Relaxed structures from a DFT study of C on N's site next to Ga on Al's site in AlN (P63mc)

They can include metastable forms and reference structures, such as a clean host or a free molecule. Learned potentials proposed many of the starting structures, and made any amorphous part.

A periodic cell (Al149CGaN149, charge +1, net moment 2 μB), relaxed in r2SCAN:
300
Lattice="15.5355 0 0 -7.7677 13.4541 0 0 0 14.9367" pbc="T T T"
Al -4.664 9.866 -0.001
Al -1.562 9.871 -0.001
Al 7.767 9.867 -0.001
Al -6.216 12.554 -0.001
Al -3.111 12.555 -0.001
N 0 1.789 1.898
N 3.101 1.78 1.899
N 6.219 1.775 1.897
N 9.322 1.794 1.9
N 12.43 1.796 1.9
N 4.682 4.386 1.878
N -1.551 4.486 1.902
N 1.553 4.471 1.899
N 7.771 4.478 1.9
N 10.877 4.485 1.9
N -3.112 7.178 1.898
N -0.015 7.182 1.898
C 3.144 7.214 1.939
N 6.259 7.188 1.881
N 9.325 7.175 1.898
N -4.667 9.865 1.899
N -1.563 9.868 1.9
N 1.515 9.916 1.894
N 4.657 9.882 1.897
N 7.76 9.865 1.9
N -6.219 12.552 1.899
N -3.113 12.553 1.899
N -0.012 12.567 1.897
N 3.103 12.564 1.901
N 6.215 12.56 1.898
Al 1.551 0.886 2.491
Al 4.661 0.889 2.488
Al 7.769 0.896 2.491
Al 10.875 0.905 2.491
Al 13.979 0.898 2.491
Al -0.015 3.569 2.494
Al 3.11 3.56 2.495
Al 6.239 3.55 2.495
Al 9.327 3.585 2.49
Al 12.426 3.587 2.491
Al 1.44 6.216 2.53
Ga 4.721 6.187 2.511
Al -1.578 6.276 2.494
Al 7.791 6.266 2.495
Al 10.875 6.277 2.491
Al -3.116 8.973 2.49
Al -0.014 8.986 2.494
Al 6.21 8.974 2.495
Al 9.317 8.969 2.489
Al 3.062 9.111 2.514
Al -4.665 11.658 2.489
Al -1.56 11.664 2.489
Al 1.535 11.698 2.493
Al 4.661 11.686 2.494
Al 7.766 11.659 2.49
N 1.551 0.895 4.39
N 4.66 0.895 4.389
N 7.769 0.897 4.391
N 10.876 0.899 4.39
N 13.982 0.898 4.389
N 0.003 3.589 4.39
N 3.109 3.584 4.392
N 6.217 3.582 4.394
N 9.323 3.588 4.39
N 12.431 3.589 4.39
N -1.552 6.28 4.39
N 1.552 6.279 4.396
N 7.769 6.276 4.392
N 10.876 6.278 4.389
N -3.11 8.969 4.39
N -0.003 8.973 4.391
N 3.099 8.983 4.4
N 6.208 8.966 4.391
N 9.317 8.968 4.389
N -4.664 11.659 4.389
N -1.555 11.661 4.389
N 1.55 11.666 4.392
N 4.659 11.663 4.39
N 7.764 11.659 4.389
N 4.666 6.267 4.46
Al 0 1.79 4.983
Al 3.106 1.784 4.982
Al 6.215 1.787 4.984
Al 9.322 1.795 4.981
Al 12.428 1.795 4.981
Al -1.555 4.484 4.984
Al 1.558 4.468 4.994
Al 4.665 4.458 5.006
Al 7.771 4.481 4.985
Al 10.876 4.484 4.981
Al -3.111 7.178 4.983
Al -0.015 7.188 4.993
Al 3.108 7.185 4.991
Al 6.231 7.18 4.999
Al 9.324 7.176 4.982
Al -4.664 9.866 4.98
Al -1.562 9.871 4.982
Al 1.536 9.881 4.995
Al 4.668 9.875 4.99
Al 7.768 9.867 4.98
Al -6.216 12.554 4.981
Al -3.111 12.555 4.98
Al -0.006 12.561 4.984
Al 3.105 12.563 4.984
Al 6.215 12.56 4.982
N 0 1.795 6.88
N 3.106 1.793 6.881
N 6.213 1.792 6.882
N 9.321 1.794 6.88
N 12.429 1.795 6.88
N -1.552 4.486 6.881
N 1.555 4.487 6.886
N 4.66 4.479 6.897
N 7.768 4.484 6.883
N 10.876 4.485 6.88
N -3.106 7.176 6.88
N 0.001 7.176 6.885
N 3.104 7.179 6.886
N 6.216 7.176 6.892
N 9.322 7.175 6.88
N -4.662 9.865 6.879
N -1.555 9.866 6.88
N 1.551 9.868 6.888
N 4.658 9.867 6.885
N 7.766 9.866 6.879
N -6.216 12.556 6.879
N -3.109 12.556 6.879
N -0.002 12.557 6.882
N 3.106 12.558 6.881
N 6.213 12.558 6.88
Al 1.552 0.894 7.471
Al 4.66 0.894 7.471
Al 7.768 0.897 7.471
Al 10.875 0.9 7.47
Al 13.981 0.898 7.471
Al -0.003 3.586 7.473
Al 3.106 3.581 7.479
Al 6.219 3.582 7.476
Al 9.324 3.587 7.47
Al 12.428 3.588 7.471
Al -1.557 6.277 7.473
Al 1.553 6.28 7.48
Al 4.661 6.278 7.475
Al 7.773 6.276 7.475
Al 10.875 6.278 7.471
Al -3.11 8.97 7.471
Al -0.005 8.973 7.475
Al 3.105 8.973 7.479
Al 6.216 8.972 7.475
Al 9.321 8.969 7.47
Al -4.662 11.659 7.469
Al -1.556 11.661 7.471
Al 1.552 11.667 7.473
Al 4.66 11.665 7.472
Al 7.767 11.66 7.47
N 1.552 0.896 9.369
N 4.66 0.896 9.369
N 7.768 0.897 9.369
N 10.876 0.898 9.369
N 13.982 0.898 9.369
N 0 3.588 9.371
N 3.105 3.586 9.375
N 6.216 3.586 9.373
N 9.323 3.588 9.368
N 12.429 3.589 9.369
N -1.553 6.279 9.372
N 1.554 6.28 9.38
N 4.659 6.279 9.378
N 7.769 6.278 9.372
N 10.876 6.279 9.369
N -3.108 8.969 9.37
N -0.002 8.97 9.373
N 3.106 8.97 9.379
N 6.214 8.971 9.373
N 9.32 8.969 9.369
N -4.662 11.66 9.368
N -1.555 11.66 9.369
N 1.553 11.662 9.371
N 4.66 11.662 9.37
N 7.767 11.66 9.369
Al 0 1.792 9.959
Al 3.106 1.788 9.959
Al 6.214 1.79 9.958
Al 9.322 1.794 9.958
Al 12.428 1.795 9.958
Al -1.555 4.484 9.96
Al 1.552 4.481 9.959
Al 4.663 4.479 9.955
Al 7.771 4.483 9.958
Al 10.876 4.485 9.958
Al -3.109 7.177 9.959
Al -0.005 7.177 9.959
Al 3.108 7.176 9.963
Al 6.219 7.176 9.955
Al 9.324 7.176 9.958
Al -4.662 9.867 9.958
Al -1.558 9.868 9.96
Al 1.549 9.872 9.957
Al 4.663 9.872 9.956
Al 7.77 9.868 9.959
Al -6.215 12.556 9.958
Al -3.109 12.556 9.958
Al -0.003 12.559 9.958
Al 3.107 12.561 9.958
Al 6.215 12.559 9.958
N 0 1.794 11.859
N 3.106 1.79 11.858
N 6.214 1.79 11.856
N 9.322 1.794 11.857
N 12.429 1.795 11.858
N -1.553 4.485 11.86
N 1.553 4.483 11.862
N 4.662 4.478 11.857
N 7.77 4.483 11.856
N 10.876 4.485 11.858
N -3.107 7.176 11.859
N -0.002 7.178 11.863
N 3.108 7.177 11.879
N 6.219 7.177 11.857
N 9.324 7.176 11.857
N -4.662 9.866 11.858
N -1.556 9.867 11.859
N 1.548 9.871 11.858
N 4.663 9.871 11.857
N 7.768 9.867 11.858
N -6.215 12.556 11.858
N -3.109 12.556 11.858
N -0.003 12.558 11.857
N 3.107 12.559 11.858
N 6.215 12.559 11.858
Al 1.552 0.894 12.446
Al 4.661 0.894 12.446
Al 7.769 0.897 12.444
Al 10.875 0.9 12.446
Al 13.981 0.898 12.446
Al -0.004 3.584 12.447
Al 3.108 3.58 12.442
Al 6.222 3.58 12.44
Al 9.324 3.587 12.446
Al 12.428 3.588 12.447
Al -1.559 6.278 12.447
Al 1.543 6.273 12.425
Al 4.676 6.268 12.421
Al 7.776 6.275 12.442
Al 10.875 6.278 12.446
Al -3.11 8.97 12.446
Al -0.006 8.974 12.446
Al 3.106 8.989 12.421
Al 6.217 8.973 12.442
Al 9.322 8.97 12.446
Al -4.662 11.659 12.446
Al -1.556 11.662 12.446
Al 1.551 11.669 12.444
Al 4.661 11.668 12.445
Al 7.768 11.661 12.446
N 1.552 0.894 14.346
N 4.661 0.895 14.347
N 7.77 0.898 14.343
N 10.876 0.9 14.347
N 13.981 0.898 14.346
N 0 3.588 14.349
N 3.106 3.583 14.344
N 6.223 3.58 14.338
N 9.325 3.587 14.347
N 12.43 3.589 14.348
N -1.553 6.279 14.349
N 4.674 6.266 14.338
N 7.773 6.274 14.341
N 10.876 6.278 14.346
N -3.11 8.97 14.347
N -0.002 8.972 14.349
N 3.103 8.989 14.337
N 6.209 8.97 14.344
N 9.318 8.968 14.348
N -4.663 11.659 14.347
N -1.555 11.661 14.347
N 1.552 11.669 14.343
N 4.659 11.665 14.347
N 7.765 11.659 14.347
N 1.548 6.276 14.351
Al 3.116 7.183 14.768
Al -0.001 1.79 14.933
Al 3.106 1.784 14.935
Al 6.217 1.787 14.933
Al 9.322 1.794 14.935
Al 12.428 1.795 14.935
Al -1.555 4.484 14.935
Al 1.556 4.47 14.93
Al 4.669 4.458 14.922
Al 7.772 4.48 14.933
Al 10.876 4.484 14.935
Al -3.111 7.177 14.933
Al -0.012 7.184 14.931
Al 6.23 7.177 14.921
Al 9.324 7.174 14.933
Al 1.538 9.885 14.932
Al 4.667 9.878 14.929
Al -0.005 12.563 14.933
Al 3.105 12.564 14.934
Al 6.215 12.56 14.933

A periodic cell (Al149CGaN149, net moment 1 μB), relaxed in r2SCAN:
300
Lattice="15.5355 0 0 -7.7677 13.4541 0 0 0 14.9367" pbc="T T T"
Al -0.003 1.791 -0.001
Al 3.105 1.792 0.003
Al 6.214 1.796 0.002
Al 9.319 1.796 0.001
Al 12.427 1.795 0
Al -1.559 4.483 -0.001
Al 4.657 4.479 0.007
Al 7.765 4.486 0.003
Al 10.872 4.485 0.001
Al -3.113 7.175 -0.001
Al -0.017 7.176 -0.001
Al 6.218 7.181 0.007
Al 9.319 7.175 0.002
Al -4.662 9.867 0.002
Al -1.556 9.868 0.002
Al 1.544 9.881 -0.001
Al 7.768 9.868 0.003
Al -6.214 12.557 0.001
Al -3.108 12.558 0.002
Al -0.003 12.562 -0.001
Al 3.106 12.562 -0.001
Al 6.215 12.561 -0.001
N -0.005 1.782 1.899
N 3.105 1.783 1.902
N 6.221 1.782 1.901
N 9.322 1.794 1.902
N 12.428 1.794 1.901
N 1.531 4.44 1.893
N 4.679 4.412 1.892
N -1.56 4.479 1.901
N 7.773 4.482 1.905
N 10.874 4.484 1.902
N -3.115 7.175 1.899
N -0.036 7.169 1.895
N 6.286 7.196 1.892
N 9.335 7.176 1.901
N -4.658 9.867 1.901
N -1.552 9.865 1.901
N 1.541 9.9 1.895
N 4.688 9.908 1.893
N 7.776 9.873 1.902
N -6.212 12.556 1.901
N -3.106 12.555 1.901
N -0.004 12.563 1.899
N 3.108 12.565 1.901
N 6.221 12.567 1.899
C 3.098 7.18 1.963
Al 1.552 0.893 2.49
Al 4.662 0.894 2.49
Al 7.77 0.896 2.492
Al 10.875 0.902 2.491
Al 13.98 0.898 2.492
Al -0.015 3.567 2.491
Al 3.105 3.577 2.491
Al 6.229 3.569 2.498
Al 9.324 3.586 2.493
Al 12.424 3.585 2.491
Al 1.489 6.222 2.472
Al -1.573 6.274 2.491
Ga 4.694 6.259 2.528
Al 7.791 6.275 2.498
Al 10.877 6.277 2.492
Al -3.106 8.969 2.489
Al 0.005 8.966 2.485
Al 6.222 8.976 2.491
Al 9.324 8.969 2.49
Al 3.123 9.053 2.472
Al -4.66 11.659 2.49
Al -1.553 11.659 2.489
Al 1.548 11.68 2.491
Al 4.671 11.684 2.491
Al 7.77 11.663 2.49
N 1.553 0.895 4.391
N 4.662 0.895 4.392
N 7.77 0.895 4.393
N 10.876 0.898 4.391
N 13.981 0.897 4.392
N -0.002 3.583 4.392
N 3.11 3.585 4.394
N 6.221 3.58 4.399
N 9.323 3.586 4.393
N 12.428 3.586 4.391
N -1.557 6.276 4.391
N 1.547 6.271 4.386
N 7.777 6.276 4.399
N 10.878 6.277 4.393
N -3.106 8.968 4.39
N 0.002 8.968 4.387
N 3.11 8.978 4.386
N 6.218 8.968 4.394
N 9.324 8.968 4.392
N -4.66 11.659 4.391
N -1.552 11.659 4.39
N 1.554 11.664 4.391
N 4.663 11.664 4.392
N 7.768 11.661 4.391
N 4.685 6.264 4.487
Al 0 1.791 4.982
Al 3.108 1.79 4.98
Al 6.217 1.788 4.984
Al 9.322 1.793 4.982
Al 12.428 1.794 4.981
Al -1.555 4.482 4.981
Al 1.555 4.476 4.981
Al 4.668 4.465 5.003
Al 7.77 4.483 4.986
Al 10.875 4.484 4.982
Al -3.107 7.175 4.982
Al -0.004 7.176 4.976
Al 3.108 7.175 4.967
Al 6.234 7.179 5.003
Al 9.327 7.175 4.984
Al -4.659 9.866 4.98
Al -1.553 9.865 4.976
Al 1.551 9.869 4.976
Al 4.668 9.869 4.981
Al 7.771 9.867 4.98
Al -6.213 12.556 4.98
Al -3.106 12.556 4.98
Al 0 12.557 4.982
Al 3.108 12.559 4.981
Al 6.217 12.558 4.982
N 0 1.793 6.881
N 3.107 1.791 6.881
N 6.215 1.791 6.884
N 9.321 1.793 6.882
N 12.428 1.794 6.881
N -1.554 4.484 6.88
N 1.554 4.483 6.881
N 4.662 4.474 6.899
N 7.768 4.484 6.887
N 10.875 4.484 6.882
N -3.107 7.176 6.881
N -0.001 7.175 6.877
N 3.103 7.178 6.877
N 6.224 7.18 6.899
N 9.324 7.176 6.884
N -4.66 9.866 6.88
N -1.553 9.866 6.877
N 1.554 9.867 6.877
N 4.662 9.866 6.881
N 7.77 9.868 6.881
N -6.213 12.556 6.88
N -3.107 12.556 6.88
N 0 12.556 6.881
N 3.107 12.558 6.88
N 6.215 12.557 6.881
Al 1.554 0.895 7.47
Al 4.661 0.895 7.471
Al 7.769 0.896 7.471
Al 10.875 0.897 7.47
Al 13.982 0.897 7.47
Al -0.001 3.587 7.469
Al 3.106 3.583 7.475
Al 6.217 3.583 7.478
Al 9.322 3.587 7.472
Al 12.428 3.587 7.47
Al -1.554 6.278 7.467
Al 1.554 6.279 7.467
Al 4.66 6.278 7.462
Al 7.773 6.278 7.478
Al 10.876 6.278 7.471
Al -3.107 8.97 7.468
Al 0 8.969 7.465
Al 3.107 8.969 7.467
Al 6.217 8.972 7.475
Al 9.323 8.97 7.471
Al -4.66 11.66 7.469
Al -1.554 11.659 7.468
Al 1.554 11.661 7.467
Al 4.661 11.661 7.469
Al 7.769 11.661 7.47
N 1.553 0.896 9.37
N 4.66 0.896 9.37
N 7.767 0.897 9.37
N 10.874 0.898 9.369
N 13.981 0.897 9.369
N -0.002 3.587 9.368
N 3.105 3.586 9.374
N 6.215 3.587 9.376
N 9.321 3.587 9.371
N 12.427 3.588 9.369
N -1.555 6.278 9.367
N 1.552 6.279 9.37
N 4.658 6.28 9.369
N 7.768 6.278 9.376
N 10.874 6.278 9.37
N -3.108 8.97 9.369
N -0.001 8.97 9.366
N 3.106 8.971 9.37
N 6.214 8.972 9.374
N 9.321 8.97 9.37
N -4.661 11.66 9.369
N -1.554 11.66 9.368
N 1.553 11.661 9.367
N 4.66 11.662 9.368
N 7.768 11.661 9.37
Al -0.001 1.793 9.957
Al 3.106 1.792 9.96
Al 6.213 1.793 9.961
Al 9.321 1.794 9.959
Al 12.427 1.794 9.958
Al -1.555 4.484 9.956
Al 1.551 4.483 9.956
Al 4.659 4.486 9.957
Al 7.769 4.484 9.962
Al 10.874 4.485 9.959
Al -3.109 7.176 9.957
Al -0.004 7.177 9.954
Al 3.106 7.176 9.957
Al 6.212 7.176 9.957
Al 9.322 7.177 9.961
Al -4.661 9.867 9.959
Al -1.555 9.867 9.957
Al 1.551 9.868 9.954
Al 4.661 9.869 9.956
Al 7.769 9.868 9.96
Al -6.214 12.557 9.959
Al -3.108 12.557 9.959
Al -0.002 12.558 9.957
Al 3.106 12.559 9.956
Al 6.214 12.558 9.957
N -0.001 1.793 11.856
N 3.106 1.793 11.859
N 6.212 1.794 11.859
N 9.32 1.795 11.858
N 12.427 1.795 11.857
N -1.557 4.485 11.855
N 1.55 4.482 11.855
N 4.658 4.488 11.861
N 7.767 4.485 11.859
N 10.873 4.485 11.858
N -3.111 7.177 11.857
N -0.007 7.178 11.854
N 3.101 7.179 11.864
N 6.21 7.176 11.861
N 9.319 7.177 11.859
N -4.662 9.867 11.859
N -1.556 9.867 11.858
N 1.548 9.871 11.854
N 4.66 9.871 11.855
N 7.767 9.867 11.859
N -6.215 12.557 11.859
N -3.109 12.558 11.859
N -0.003 12.559 11.857
N 3.105 12.559 11.855
N 6.214 12.558 11.856
Al 1.552 0.897 12.448
Al 4.659 0.897 12.449
Al 7.766 0.899 12.447
Al 10.873 0.899 12.447
Al 13.98 0.898 12.446
Al -0.005 3.586 12.445
Al 3.104 3.587 12.447
Al 6.213 3.588 12.447
Al 9.319 3.589 12.449
Al 12.426 3.588 12.447
Al -1.56 6.278 12.445
Al 1.541 6.275 12.433
Al 4.658 6.28 12.446
Al 7.767 6.278 12.447
Al 10.872 6.279 12.447
Al -3.109 8.97 12.448
Al -0.003 8.971 12.446
Al 3.104 8.982 12.433
Al 6.213 8.972 12.447
Al 9.32 8.97 12.449
Al -4.662 11.661 12.449
Al -1.555 11.661 12.448
Al 1.551 11.666 12.445
Al 4.66 11.665 12.445
Al 7.767 11.661 12.448
N 1.552 0.897 14.348
N 4.66 0.897 14.349
N 7.766 0.9 14.346
N 10.873 0.9 14.346
N 13.979 0.898 14.345
N -0.008 3.584 14.343
N 3.103 3.587 14.345
N 6.213 3.59 14.344
N 9.319 3.589 14.349
N 12.424 3.587 14.346
N -1.563 6.276 14.343
N 1.532 6.272 14.335
N 7.765 6.278 14.344
N 10.871 6.278 14.346
N -3.108 8.969 14.348
N -0.002 8.97 14.347
N 3.102 8.991 14.335
N 6.213 8.973 14.345
N 9.32 8.97 14.349
N -4.661 11.66 14.348
N -1.554 11.661 14.348
N 1.551 11.669 14.343
N 4.66 11.668 14.343
N 7.767 11.662 14.348
N 4.648 6.286 14.361
Al 1.546 4.473 14.934
Al 3.072 7.195 14.868
Al 4.667 9.878 14.934

A periodic cell (Al149CGaN149, charge -1), relaxed in r2SCAN:
300
Lattice="15.5355 0 0 -7.7677 13.4541 0 0 0 14.9367" pbc="T T T"
Al 0 1.795 0.002
Al 3.106 1.798 -0.001
Al 6.213 1.798 -0.001
Al 9.319 1.795 0.002
Al 12.427 1.794 0.002
Al -1.554 4.485 0.002
Al 10.872 4.485 0.002
Al -3.108 7.175 0.001
Al 0.002 7.174 -0.001
Al 9.317 7.174 -0.001
Al -4.663 9.866 0.001
Al -1.554 9.866 0.001
Al 1.555 9.865 -0.001
Al 7.763 9.865 -0.001
Al -6.216 12.558 0.001
Al -3.108 12.559 0.001
Al -0.001 12.558 0.001
Al 3.106 12.556 0.002
Al 6.213 12.556 0.002
N -0.002 1.794 1.902
N 3.102 1.785 1.896
N 6.217 1.785 1.896
N 9.321 1.794 1.902
N 12.427 1.794 1.902
N 4.659 4.425 1.853
N -1.555 4.484 1.902
N 1.554 4.486 1.899
N 7.765 4.486 1.899
N 10.874 4.484 1.902
N -3.108 7.176 1.899
N -0.011 7.177 1.896
N 3.054 7.206 1.853
N 6.265 7.206 1.853
N 9.329 7.177 1.896
N -4.66 9.867 1.9
N -1.556 9.867 1.9
N 1.547 9.874 1.896
N 4.659 9.865 1.899
N 7.772 9.874 1.896
N -6.215 12.557 1.899
N -3.108 12.556 1.9
N -0.002 12.557 1.899
N 3.106 12.558 1.902
N 6.212 12.558 1.902
Al 1.553 0.896 2.491
Al 4.659 0.898 2.489
Al 7.766 0.896 2.491
Al 10.873 0.897 2.492
Al 13.981 0.897 2.492
Al 0.004 3.591 2.493
Al 3.112 3.585 2.495
Al 6.207 3.585 2.495
Al 9.315 3.591 2.493
Al 12.427 3.588 2.492
Al -1.556 6.28 2.491
Al 1.552 6.285 2.495
Al 7.766 6.285 2.495
Al 10.874 6.28 2.491
Al -3.108 8.969 2.49
Al 0 8.969 2.489
Al 3.1 8.966 2.495
Al 6.218 8.966 2.495
Al 9.319 8.969 2.489
Al -4.662 11.661 2.49
Al -1.555 11.661 2.49
Al 1.551 11.66 2.491
Al 4.659 11.654 2.493
Al 7.768 11.66 2.491
Ga 4.659 6.279 2.555
N 1.548 0.889 4.39
N 4.659 0.888 4.391
N 7.771 0.889 4.39
N 10.874 0.897 4.391
N 13.98 0.897 4.391
N -0.001 3.588 4.392
N 3.094 3.553 4.392
N 6.225 3.553 4.392
N 9.32 3.588 4.392
N 12.427 3.587 4.391
N -1.564 6.279 4.39
N 1.516 6.285 4.392
N 7.802 6.286 4.392
N 10.883 6.279 4.39
N -3.108 8.97 4.391
N -0.009 8.974 4.391
N 3.082 8.997 4.392
N 6.237 8.997 4.392
N 9.328 8.974 4.391
N -4.661 11.66 4.391
N -1.556 11.66 4.391
N 1.547 11.668 4.39
N 4.659 11.66 4.392
N 7.771 11.668 4.39
C 4.659 6.279 4.472
Al 0.001 1.795 4.978
Al 3.102 1.783 4.981
Al 6.217 1.783 4.981
Al 9.318 1.795 4.978
Al 12.427 1.794 4.979
Al -1.553 4.486 4.978
Al 1.565 4.493 4.975
Al 4.659 4.466 4.999
Al 7.753 4.493 4.975
Al 10.871 4.486 4.978
Al -3.108 7.176 4.98
Al -0.012 7.178 4.981
Al 3.089 7.185 4.999
Al 6.229 7.185 4.999
Al 9.331 7.178 4.981
Al -4.66 9.868 4.98
Al -1.557 9.868 4.98
Al 1.545 9.875 4.981
Al 4.659 9.851 4.975
Al 7.774 9.875 4.981
Al -6.215 12.557 4.981
Al -3.108 12.555 4.98
Al -0.002 12.557 4.98
Al 3.106 12.555 4.978
Al 6.213 12.555 4.978
N -0.002 1.793 6.88
N 3.102 1.783 6.884
N 6.216 1.783 6.884
N 9.321 1.793 6.88
N 12.427 1.794 6.88
N 4.659 4.446 6.918
N -1.556 4.485 6.88
N 1.552 4.485 6.882
N 7.767 4.485 6.882
N 10.875 4.485 6.88
N -3.108 7.177 6.882
N -0.013 7.178 6.884
N 3.072 7.195 6.918
N 6.246 7.195 6.918
N 9.331 7.178 6.884
N -4.659 9.868 6.881
N -1.557 9.868 6.881
N 1.544 9.875 6.884
N 4.659 9.867 6.882
N 7.774 9.875 6.884
N -6.214 12.557 6.882
N -3.108 12.554 6.881
N -0.003 12.557 6.882
N 3.105 12.559 6.88
N 6.214 12.559 6.88
Al 4.659 6.279 7.402
Al 1.551 0.895 7.47
Al 4.659 0.895 7.469
Al 7.768 0.895 7.47
Al 10.873 0.897 7.468
Al 13.981 0.897 7.468
Al 0 3.589 7.464
Al 3.103 3.58 7.474
Al 6.216 3.58 7.474
Al 9.318 3.589 7.464
Al 12.427 3.588 7.468
Al -1.558 6.279 7.47
Al 1.544 6.28 7.474
Al 7.775 6.28 7.474
Al 10.876 6.279 7.47
Al -3.108 8.97 7.47
Al -0.003 8.97 7.469
Al 3.1 8.976 7.474
Al 6.218 8.976 7.474
Al 9.321 8.97 7.469
Al -4.662 11.66 7.47
Al -1.555 11.66 7.47
Al 1.551 11.663 7.47
Al 4.659 11.659 7.464
Al 7.768 11.663 7.47
N 4.659 6.279 9.342
N 1.55 0.895 9.37
N 4.659 0.895 9.37
N 7.769 0.895 9.37
N 10.874 0.898 9.369
N 13.98 0.898 9.369
N -0.006 3.585 9.366
N 3.098 3.581 9.375
N 6.221 3.581 9.375
N 9.324 3.585 9.366
N 12.427 3.587 9.369
N -1.558 6.278 9.37
N 1.542 6.275 9.375
N 7.776 6.275 9.375
N 10.877 6.278 9.37
N -3.108 8.97 9.371
N -0.003 8.971 9.37
N 3.104 8.98 9.375
N 6.215 8.98 9.375
N 9.322 8.971 9.37
N -4.662 11.66 9.371
N -1.555 11.66 9.371
N 1.552 11.664 9.37
N 4.659 11.665 9.366
N 7.767 11.664 9.37
Al 4.659 4.489 9.934
Al 3.11 7.173 9.934
Al 6.209 7.173 9.935
Al -0.002 1.794 9.958
Al 3.105 1.792 9.958
Al 6.214 1.792 9.958
Al 9.321 1.794 9.958
Al 12.427 1.794 9.958
Al -1.555 4.484 9.958
Al 1.549 4.483 9.956
Al 7.77 4.483 9.956
Al 10.874 4.484 9.958
Al -3.108 7.175 9.96
Al -0.004 7.176 9.958
Al 9.322 7.176 9.958
Al -4.662 9.867 9.959
Al -1.555 9.867 9.959
Al 1.551 9.868 9.958
Al 4.659 9.871 9.956
Al 7.768 9.868 9.958
Al -6.216 12.558 9.96
Al -3.108 12.557 9.959
Al -0.001 12.558 9.96
Al 3.106 12.558 9.958
Al 6.212 12.558 9.958
N 4.659 4.484 11.841
N 3.105 7.176 11.841
N 6.214 7.176 11.841
N -0.002 1.794 11.858
N 3.105 1.79 11.856
N 6.213 1.79 11.856
N 9.321 1.794 11.858
N 12.427 1.794 11.859
N -1.556 4.484 11.858
N 1.548 4.482 11.852
N 7.771 4.482 11.852
N 10.874 4.484 11.858
N -3.108 7.176 11.859
N -0.005 7.178 11.856
N 9.324 7.178 11.856
N -4.661 9.867 11.859
N -1.556 9.867 11.859
N 1.548 9.869 11.856
N 4.659 9.872 11.852
N 7.77 9.869 11.856
N -6.215 12.557 11.859
N -3.108 12.556 11.859
N -0.002 12.557 11.859
N 3.106 12.558 11.858
N 6.213 12.558 11.858
Al 1.552 0.897 12.448
Al 4.659 0.897 12.447
Al 7.766 0.897 12.448
Al 10.873 0.897 12.449
Al 13.981 0.897 12.449
Al -0.001 3.588 12.449
Al 3.106 3.589 12.435
Al 6.213 3.589 12.435
Al 9.319 3.588 12.449
Al 12.427 3.588 12.449
Al -1.555 6.279 12.448
Al 1.553 6.278 12.435
Al 4.659 6.279 12.431
Al 7.766 6.278 12.435
Al 10.873 6.279 12.448
Al -3.108 8.97 12.449
Al -0.001 8.97 12.447
Al 3.106 8.969 12.435
Al 6.212 8.969 12.435
Al 9.32 8.97 12.447
Al -4.662 11.66 12.449
Al -1.555 11.66 12.449
Al 1.552 11.66 12.448
Al 4.659 11.66 12.449
Al 7.766 11.66 12.448
N 1.551 0.896 14.346
N 4.659 0.897 14.346
N 7.768 0.896 14.346
N 10.874 0.897 14.349
N 13.98 0.897 14.349
N -0.002 3.587 14.348
N 3.101 3.585 14.329
N 6.218 3.585 14.329
N 9.321 3.587 14.348
N 12.427 3.588 14.349
N -1.556 6.278 14.346
N 1.547 6.276 14.329
N 4.659 6.279 14.326
N 7.772 6.276 14.329
N 10.875 6.278 14.346
N -3.108 8.97 14.348
N -0.002 8.97 14.346
N 3.106 8.975 14.329
N 6.213 8.975 14.329
N 9.32 8.97 14.346
N -4.662 11.66 14.348
N -1.555 11.66 14.348
N 1.552 11.662 14.346
N 4.659 11.661 14.348
N 7.766 11.662 14.346
Al 1.557 4.488 14.935
Al 4.659 4.483 14.921
Al 7.762 4.488 14.935
Al 3.104 7.177 14.921
Al 6.214 7.177 14.921
Al 4.659 9.861 14.935
